Calculated properties

With transition-state theory on r2SCAN+rVV10, we obtain for the reaction O-W(NtBu)2(NMe2)* + H2O2 → O-W(NtBu)2(OOH)* + HNMe2 (co-reactant's ligand exchange; following O-H* + W(NtBu)2(NMe2)2 → O-W(NtBu)2(NMe2)* + HNMe2; the grafted W is bonded to one O of the surface) on (101) surface of α-cristobalite SiO2 with 4.9 Q³ silanols per nm² (lateral cell size 1.63 nm²) (remark: this method missed its lab check on barriers; the products lie above the transition state) a common logarithm of the rate coefficient in s⁻¹ for reaction from the adsorbed state at T = 300 °C of 8.4 and a common logarithm of the rate coefficient in s⁻¹ for reaction from the adsorbed state at T = 400 °C of 8.9.

Calculations on the recoil ejection of SiF from the surface of (2×1)-reconstructed silicon (100) surface with one fluorine atom bonded to each dimer atom (kick 50° from the outward normal at a random open azimuth to the group SiF as a whole, which has 3 Si-Si bonds to the surface and whose Si lies 1.51 Å below the highest atom, 1.18 nm² cell at 0 K, one trajectory after a recoil of 7.925 eV, the departing fragment being the kicked atoms with any ligands that hung on them, less any that have broken away) with r2SCAN molecular dynamics (remark: may be off, as the trajectory didn't conserve energy well) yield a restoring force on the departing fragment at 226.94 fs of 1.74 eV/Å and a restoring force on the departing fragment at 282.51 fs of -3.00 eV/Å.

Calculations on a freestanding NW (wire axis ∥ [100], D = 0.76 nm) of AlSc (Pm-3m, No. 221) (wire stoichiometry Al4Sc4, 8 atoms in the 1D unit cell) with DFT (r2SCAN) (remark: not checked against measurements; magnetic here, unlike the bulk, perhaps spuriously) yield an energy ΔE above the bulk crystalline phase (T = 0 K) of 1.002 eV atom⁻¹ and an excess energy per unit nominal surface area at 0 K of 1.59 J m-2.

With hybrid DFT (HSE06), we obtain for the v_Ge–F_i complex in diamond-cubic Ge (Fd-3m, No. 227) (at the measured lattice, charge 0, spin 1/2, about Cs symmetry, nucleus: Ge with 4 Ge at 2.44 to 2.46 Å, 4.03 Å from the atom with the most spin, mean of 2 alike) (remark: sensitive to the k-mesh; the isotropic part lacks core polarization) an isotropic ⁷³Ge hyperfine constant of -17.3 MHz and a b(⁷³Ge) (hyperfine tensor with A∥ = a + 2b) of -1.75 MHz.

With DD-RSH-CAM, we obtain for Pb on Te's site in α-TeO2 (P41212) (remark: this charge state isn't settled) a nearest-neighbor Pb-O distance (charge state +4) of 2.11 Å, a Pb dopant offset from the lattice site at q = +4 of 1.35 Å, a nearest-neighbor Pb-O distance (charge state 0) of 2.02 Å, a Pb dopant offset from the lattice site at q = 0 of 0.10 Å, a nearest-neighbor Pb-O distance (charge state -2) of 2.25 Å and a Pb dopant offset from the lattice site at q = -2 of 0.38 Å.

With harmonic transition-state theory on r2SCAN+rVV10//rev-vdW-DF2, we obtain for the reaction Al(C2H5)(EtCp)* → Al(C2H5)* + (EtCp)* on Al-terminated Ni2Al3(10-11) (remark: the same calculation in rev-vdW-DF2 missed its lab check on barriers; the saddle has no imaginary mode on a rigid slab; the barrier may be too low, as DFT didn't follow the whole path) a log10 kb (s⁻¹ per site, unit coverages) at 300 °C of 6.6.

With hybrid DFT (HSE06), we obtain for Mo on C's site in C (Fd-3m) (charge 0, spin 1, about Td symmetry, nucleus: C with 4 C at 1.53 to 1.55 Å, 4.38 Å from the atom with the most spin, mean of 12 alike) a smallest-magnitude principal value of the ¹³C hyperfine tensor of 0.39 MHz, an intermediate-magnitude principal value of the ¹³C hyperfine tensor of 0.42 MHz, a largest-magnitude principal component of the carbon-13 HFC tensor of 1.07 MHz and a core contribution to A_iso(¹³C) of 0.02 MHz.

Calculations on the aqueous oxidation of the Ge-Ge bond of GeH2-Ge on an edge of a ten-atom cage cut from germanium and capped with H, as on a (100) face (a cluster model of germanium) by H2O2 (extra explicit H2O: 3, etchant: 1 mol/L, mechanism: one-step oxidation) with PBE0-D3(BJ)/SMD//B3LYP-D4 (remark: this method missed its lab check) yield a reactant-complex free energy at 25 °C, referenced to the free reactants of 22.0 kJ/mol, a transition-state Gibbs free energy relative to separated reactants, formation of 2 Ge-O bonds with Ge-Ge and O-O cleavage and H transfer at 25 °C of 148.2 kJ/mol and a product-complex free energy at 25 °C, referenced to the free reactants of -302.0 kJ/mol.

With HSE06 on r2SCAN+rVV10 geometries, we obtain for HfO2 (polar orthorhombic Pca2₁) doped with Gd on 6.25% of the cation sublattice and charge-balanced by vacancies on 1.56% of O sites (epitaxially strained to the (111) plane of the polar phase at 0% biaxial strain, in its own lowest-energy orientation, single Hf30Gd2O63 SQS) (remark: not checked against measurements; 4f levels left out) a highest occupied electronic level measured from that of the polar Pca2_1 film, with energies lined up at the anions of 0.00 eV and an anion-aligned conduction band edge, with the polar Pca21 film's conduction band edge as zero of 0.00 eV.

With TASK, we obtain for interstitial O atom in the vicinity of the a-HfO2/a-SiO2 interface (in a-HfO2 1.0 Å from interface 2, nearest neighbours 2 Hf + 1 O when q = +2, 2 Hf + 1 Si when q = -2) (remark: one site in one model; the defect moves or rebonds away from this site; not converged with the cell's size; the same calculation in HSE06 missed its lab check) a (0/-2) charge transition level above the a-HfO2 VBM of 1.45 eV.

Calculations on an ordered monolayer of the thiol C12H23F3S (R-SH → RS* + H*, R = 12,12,12-trifluorododecyl, H* on a surface anion) on bare GaN(10-10) with r2SCAN+rVV10 on rev-vdW-DF2 geometries (remark: not checked against measurements; a small difference, which magnifies errors) yield a differential reaction energy per molecule from 2.43 to 3.04 molecules/nm² (negative = favorable) of -4.3 eV and a differential reaction energy per molecule from 3.04 to 4.06 molecules/nm² (negative = favorable) of -3.8 eV.

Calculations on (V_O + F) near the interface of β-Ga2O3(-201) with overlying amorphous Al2O3 (a-Al2O3 side of interface 1, d = 5.0 Å) with hybrid DFT (HSE06) (remark: one site in one model; not checked against measurements) yield an energy released on binding a free F atom, with the defect in charge state +1 both before and after of 7.04 eV.

With PW6B95-D3(BJ)//ωB97X-D3(BJ), we obtain for Ti(CH3)Cl3 + SiCl3 → Ti(CH3)Cl2 + SiCl4 (abstraction, gas phase) (remark: the same calculation in ωB97M-V missed its lab check on activation energies) a Δ‡H at 298 K (doublet PES, referenced to separated reactants) of -3.6 kJ/mol.

With HSE06 on r2SCAN+rVV10 geometries, we obtain for a bilayer of PtSSe (S-Pt-Se from the bottom) on PtSSe (Se-Pt-S from the bottom) in AcB CbA stacking (sites lettered from the bottom, anions in capitals) (remark: not checked against measurements) a calculated band-gap energy of 1.57 eV.

Calculations on a surface Ta atom (bonded to H and 5 N; 0.7 Å below the adsorbate-free surface's top heavy atom; one of 2 alike) beside intact adsorbed B2H6 on distorted, bare (100) slab of cubic TaN (0.65 nm⁻² coverage) with PBEsol ΔSCF on r2SCAN+rVV10 geometries (remark: its lab check passed, but had no case like this; the thin slab distorts; the surface is metastable, as it has a lower form; the slab is probably too thin, so it may be 0.4 eV off; at best metastable, as a reacted form is lower) yield a ΔEB(Ta 4f7/2) relative to the substrate line of -0.20 eV.

Calculations on a freestanding NW (wire axis ∥ [100], D = 1.69 nm) of RhSi (P213, No. 198) (wire stoichiometry Rh41Si41, 82 atoms in the 1D unit cell, temperature 300 K, axial current flow) with PBEsol on rescaled r2SCAN geometries (remark: not checked against measurements; partly reconstructed from the ideal cut) yield a ballistic electrical conductance for a chemical potential shift of -0.2 eV of 3.89 G₀, a ballistic electrical conductance for a chemical potential shift of -0.1 eV of 3.07 G₀, a ballistic electrical conductance for a chemical potential shift of +0.1 eV of 2.98 G₀ and a ballistic electrical conductance for a chemical potential shift of +0.2 eV of 3.15 G₀.